Mo2WN3 (space group Cmc21) (on the lattice of Mo2CrN3) was studied in DFT (PBEsol), where its density of states within about 0.4 eV of the Fermi level equals 0.403 states/eV per atom.
rhombohedral Ga5Sb4As (space group R3m) was studied in PET-OMat-S (machine-learned potential), where its bulk modulus equals 46 GPa.
Within rev-vdW-DF2, monoclinic Sn4SSe2Te (space group Pm) (lattice fixed to that of Ge4SSe2Te) (remark: doubtful) is found to have a density of states within about 0.2 eV of the Fermi level of 0.063 states/eV per atom.
Within r2SCAN meta-GGA, Ru4GeSi3 (space group R3) (+3% biaxial strain in the (0001) plane, other dimensions held) is found to have a calculated smallest direct gap of 0.282 eV.
cubic NbMn2Al (space group Fm-3m) (AFM stacking of FM (111) layers) was studied in WC, where its density of states within about 0.4 eV of the Fermi level equals 1.337 states/eV per atom and its largest spin moment on one atom equals 0.000 μB.
Within PBE+U, hexagonal BaSr3V2O9 (space group P63/mmc) is found to have a volume of 15.9 Å³/atom.
rhombohedral Rb2O6IBr (space group R3m) (+1% isotropic strain within the (10-10) plane) was studied in r2SCAN meta-GGA, where its lattice constant c equals 16.21 Å, its density equals 4.199 g/cm³, its mean distance to the nearest neighbour equals 2.003 Å, its shortest distance from I to its first shell of neighbours equals 1.809 Å and its longest distance from I to its first shell of neighbours equals 1.809 Å.
trigonal YScAlN3 (space group P3m1) was studied in r2SCAN meta-GGA (remark: without LO-TO splitting), where its highest zone-center phonon frequency equals 681 cm-1.